First-principles data

K$_2$CuScF$_6$ (Fm$\bar{3}$m) by r2SCAN → crystal density 3.39 g/cm^3, energy relative to competing phases 101 meV atom⁻¹, cohesive energy (E$_{coh}$) 4.63 eV per atom
CuPS$_4$ (C2/c) by r2SCAN+rVV10 → crystal density 2.56 g/cm^3, energy relative to competing phases 51 meV atom⁻¹, cohesive energy (E$_{coh}$) 3.53 eV per atom
Ni$_8$P (I4/mmm) by PBE → crystal density 8.59 g/cm^3, energy relative to competing phases 82 meV atom⁻¹, cohesive energy (E$_{coh}$) 4.73 eV per atom, total density of states (TDOS) at E$_F$ 1.21 per eV per atom
EuRe2 (Fd-3m) by r2SCAN → crystal density 15.27 g/cm^3, energy relative to competing phases 211 meV atom⁻¹, cohesive energy (E$_{coh}$) 5.54 eV per atom, total density of states (TDOS) at E$_F$ 0.82 per eV per atom
MoSi2 (F222) by PBE → crystal density 6.22 g/cm^3, energy relative to competing phases 26 meV atom⁻¹, cohesive energy (E$_{coh}$) 5.61 eV per atom, total density of states (TDOS) at E$_F$ 0.021 per eV per atom [observed: MoSi2 (C11b, I4/mmm): density 6260 kg/m³]
Lu$_2$CoAl$_3$ (P6$_3$/mmc) by r2SCAN → crystal density 7.65 g/cm^3, energy relative to competing phases -23 meV atom⁻¹, cohesive energy (E$_{coh}$) 4.53 eV per atom, total density of states (TDOS) at E$_F$ 0.42 per eV per atom
NiH$_2$ (nickel dihydride) (I4$_1$/amd) by r2SCAN → crystal density 4.90 g/cm^3, cohesive energy (E$_{coh}$) 3.03 eV per atom, total density of states (TDOS) at E$_F$ 0.368 per eV per atom
Cs$_2$NiFeO$_4$ (I$\bar{4}$) by r2SCAN+U → crystal density 5.07 g/cm^3
Ta$_2$Ni$_6$B$_7$ (P$\bar{3}$) by PBE → crystal density 9.40 g/cm^3, cohesive energy (E$_{coh}$) 6.29 eV per atom, total density of states (TDOS) at E$_F$ 0.51 per eV per atom
C2I (Pmma) by r2SCAN → crystal density 4.08 g/cm^3, energy relative to competing phases 50 meV atom⁻¹, cohesive energy (E$_{coh}$) 5.45 eV per atom, total density of states (TDOS) at E$_F$ 0.18 per eV per atom
Cr2O3 (R-3c) by PBE → crystal density 5.19 g/cm^3, energy relative to competing phases -112 meV atom⁻¹, cohesive energy (E$_{coh}$) 5.50 eV per atom [observed: density 5.22 g/cm³ (hexagonal, 298 K), cohesive energy 5.56 eV per atom]
La2Au (P-62m) by r2SCAN → crystal density 8.78 g/cm^3, energy relative to competing phases 88 meV atom⁻¹, cohesive energy (E$_{coh}$) 4.30 eV per atom, total density of states (TDOS) at E$_F$ 1.23 per eV per atom